With DFT-HSE06, we obtain for C on O's site in HfO2 (space group Pca21) (on the O site with 4 Hf neighbours at a mean 2.18 Å, net spin 1 μB at charge +5 and 0 μB at charge +4) (remark: it has rearranged away from the named sites; one charge is never the lowest (negative U); an unsure charge correction; a lower structure may be missing; such values missed their lab check) a reorganisation energy λ for q = +5, starting at the q = +4 equilibrium geometry of 1.56 eV, a dimensionless Huang–Rhys coupling constant S for the defect relaxing in charge state +5 from its charge +4 geometry of 35, a ħΩ (charge +5, +5/+4 configuration coordinate) of 40 meV, a reorganisation energy λ for q = +4, starting at the q = +5 equilibrium geometry of 1.67 eV, a dimensionless Huang–Rhys coupling constant S for the defect relaxing in charge state +4 from its charge +5 geometry of 35 and a ħΩ (charge +4, +5/+4 configuration coordinate) of 44 meV.
With DFT-PBEsol, we obtain for the band of the antisymmetric Si-C stretch of CH3 bonded to Si (mixed with the rock of CH3 bonded to Si; 2 modes per cell) at the reacting site before the step Cl* + SiMe3* → SiMe3Cl (earlier: SiMe3Cl dissociates at its bond to Cl) on bare (111)-oriented Ir (lateral cell size 1.0 nm²) (remark: not checked against measurements) an IIR per cell (E ⊥ surface) of 0.0 km/mol.
Calculations on an O atom (bonded to 2 In and 1 Zn; 2.14 Å from the defect) at interstitial H (charge -1; as a hydroxyl; nearest metals Zn at 2.3 Å, Zn at 2.5 Å, In at 2.8 Å, Zn at 3.3 Å and In at 3.3 Å) in a-InZnO (In:Zn = 1:1) with DFT-r2SCAN (remark: not checked against measurements; a learned potential made the glass; it may ionize in a larger cell; metals trap two of the electrons, and in HSE06 such forms are almost never as stable as charge +1; without the cell's charged background, about 0.2 eV higher per unit of positive charge; with the core hole its sign may differ) yield an initial-state contribution to the O 1s binding energy shift from the average over O atoms in the defect-free film of -0.36 eV and an initial-state ΔBE(O 1s) vs. the same atom without the defect of -0.43 eV.
With r2SCAN ΔSCF, we obtain for a W atom (bonded to 1 H at 1.79 Å, 1 O at 2.27 Å and 7 W at 2.64 to 3.28 Å; bonded to the added H; in the electrode's outer plane that the polarization points towards) at interstitial H (1.4 Å outside the electrode's outer plane that the polarization points towards) in a stack of W(001)/orthorhombic Hf0.5Zr0.5O2/W(001) stack (remark: atoms' shifts narrowly missed their lab check; one small model of the interface) a XPS binding-energy shift of W 4f from the same atom's defect-free value of 0.13 eV.
Calculations on Au on Si's site next to interstitial Mn in diamond cubic Si (space group Fd-3m) (in its lowest form at each charge) with DFT-HSE06 yield a transition level ε(+1/0) measured from the VBM of 0.48 eV, a pressure coefficient of the (+1/0) charge transition level with respect to the valence band edge of 1 meV/GPa and a pressure coefficient of the (+1/0) transition level relative to the conduction band, as depth below the CBM of -18 meV/GPa.
Calculations on a reconstruction of the clean β-phase Si3N4 (0001) face, with 1.3 N removed per nm² and 3 Br put in place of each (lateral cell area of 1.50 nm²) with r2SCAN+rVV10 (remark: a rebuilt layer, which a real surface needn't reach) yield an Ev of the slab's upper half relative to E_vac of -6.74 eV and a conduction band edge of the slab's upper half on the absolute (vacuum) scale of -3.41 eV.
With r2SCAN on r2SCAN+rVV10 geometries, we obtain for a surface O atom (bonded to N of the adsorbate; 2.6 Å above the adsorbate-free surface's top heavy atom) beside reacted NF3 (split into NO (with O from the slab, with no bond to the surface) and 3 × F (on Cu)) on clean (111) surface of Cu2O (θ = 0.81 nm⁻²) (remark: another termination may be more stable; the surface is metastable, as it has a lower form; includes a rearrangement of the slab; other products may be lower) a Bader atomic charge q(O) in the electronic ground state of -0.55 e.
With PW6B95-D3(BJ)//ωB97X-D3(BJ), we obtain for the gas-phase ligand-exchange reaction WCl5 + GeH4 → WHCl4 + GeH3Cl (remark: not checked against measurements; strong spin-orbit coupling is left out) an activation enthalpy ΔH‡ at 298 K for the doublet pathway from isolated reactants of 63.8 kJ/mol.